Simulation summary

DFT-HSE06 run on Cu1 Sb1 Se3 Sn1 [P21/m, monoclinic], (001) face, slab thickness = 8.7 Å (remark: doubtful: it includes the strain energy of another functional's geometry) finished: specific surface energy = 0.07 J/m²
HISS run on hafnium monosulfide [I41md, tetragonal], (110) face, slab thickness = 17.9 Å (remark: doubtful: it includes the strain energy of another functional's geometry) finished: specific surface energy = 1.81 J/m²
MACE-MPA-0 (machine-learned potential) run on V2 W5 [C2/m, monoclinic], (001) face, slab thickness = 20.6 Å finished: specific surface energy = 3.82 J/m²
DFT-HSE06 run on Co1 Ge1 Zr1 [Pnma, orthorhombic], (001) face, slab thickness = 10.7 Å (remark: doubtful: it includes the strain energy of another functional's geometry) finished: specific surface energy = 2.65 J/m²